First-principles data

monoclinic PtCd₂K₃O₆ (C2/m, monoclinic)
functional: r2SCAN
average volume per atom: 14 Å^3/atom

Fr2SnAs2 (Ibam)
functional: r2SCAN+rVV10
average volume per atom: 41 Å^3/atom

monoclinic CuAg₂KSe₂ (C2/m, monoclinic)
functional: r2SCAN
average volume per atom: 23 Å^3/atom

orthorhombic Pt₃BaGeSb (Cmcm, orthorhombic)
functional: r2SCAN
average volume per atom: 25 Å^3/atom